At the r²SCAN+rVV10 level, a free-standing (111) film of 5 cation layers cut from monoclinic (P21/c) ZrO2 (with 1 × (O replaced by 2 Cl) on each face per 49 Å² cell) (remark: not checked against measurements; the k-mesh can miss a band edge) shows an electron affinity (from the bulk band edge, face with the higher vacuum level) of 4.43 eV and an electron affinity (from the bulk band edge, face with the lower vacuum level) of 4.06 eV. At the one-shot HSE06 on r²SCAN+rVV10 orbitals and geometries level, a free-standing (110) slab of tetragonal (P42/nmc) HfO₂ with 12 cation layers (indexed on a 3.6 × 3.6 × 5.2 Å cell, bare) (remark: not checked against measurements; it may have no barrier to the lower form; only metastable; the k-mesh can miss a band edge) shows an electron affinity (from the bulk band edge, mean of both faces) of 2.60 eV.